Simulation summary

Formula  Case  Theory  Remark  Result
m-hafnia  V_O-Ti_Hf pair, charge -1, spin 1/2, on the O site with 3 Hf at a mean 2.08 Å, about C1 symmetry  r2SCAN on HSE06 geometries  -  net spin on all the Hf atoms -0.11 electrons; net spin on all the O atoms 0.07 electrons; net spin on all the Ti atoms 1.03 electrons
hafnon (hafnium silicate)  N_O, charge +2, spin 1/2, about C1 symmetry  PBEsol on HSE06 geometries  a lower, rearranged state exists  net spin on all the Hf atoms 0.00 electrons; net spin on all the N atoms 0.69 electrons; net spin on all the O atoms 0.29 electrons; net spin on all the Si atoms 0.01 electrons